Simulation summary

nitrogen vacancy with an added fluorine atom near the interface of Si3N4 deposited on the polar faces of GaN, 5.1 Å into the amorphous Si3N4 from interface 1, the Ga face, (0001), of GaN against Si3N4
functional: r2SCAN
remark: one site in one model; one charge is only metastable; includes a wider rearrangement of the stack; the same calculation in HSE06 missed its lab check
trap energy ET − EV for the +2/0 transition, with respect to the GaN valence band: 2.51 eV

V_Ga near the interface of Al2SiO5 with the (0001) face of GaN, 0.8 Å into the GaN from interface 1, the Ga face, (0001), of GaN against Al2SiO5, at a site bonded to 3 N + 1 O
functional: HISS
remark: one site in one model; a metastable level in HSE06; the defect moves or rebonds away from this site; includes a wider rearrangement of the stack; not converged with the cell's size; a broken-symmetry spin state; the same calculation in HSE06 missed its lab check
trap energy ET − EV for the +3/0 transition, with respect to the GaN valence band: 1.57 eV

a Ga dangling bond (backed by three N) with added OH near the interface of SiO2 on the polar faces of GaN, 0.7 Å into the GaN from interface 1, the Ga face, (0001), of GaN against SiO2
functional: TASK
remark: one site in one model; one charge is only metastable; a lower structure may be missing; the passivant also bonds to other atoms; its depth differs with its charge; the same calculation in HSE06 missed its lab check
trap energy ET − EV for the +1/0 transition, with respect to the GaN valence band: -1.20 eV

Ga vacancy with added H near the interface of Al2O3 on GaN(0001), 3.4 Å into the GaN from interface 1, the Ga face, (0001), of GaN against Al2O3
functional: TASK
remark: one site in one model; a metastable level in HSE06; the same calculation in HSE06 missed its lab check
trap energy ET − EV for the +1/0 transition, with respect to the GaN valence band: 0.00 eV
trap energy ET − EV for the 0/-1 transition, with respect to the GaN valence band: 0.82 eV